PBE+D3(BJ) gives a V$_{S}^{0}$ center (site 2 of 2) in Hf$_{3}$S$_{4}$Se$_{2}$ (P$\bar{3}$m1) (36-atom cell) a mean outward shift of the defect site's first shell of neighbours of 0.058 Å and a largest shift of a host atom of 0.059 Å. DFT-PBE predicts that a Se$_{S}^{0}$ center in ordered MgS$_{0.5}$Se$_{0.5}$ (R$\bar{3}$m) (28-atom cell) has a mean outward shift of the defect site's first shell of neighbours of 0.065 Å and a largest shift of a host atom of 0.066 Å.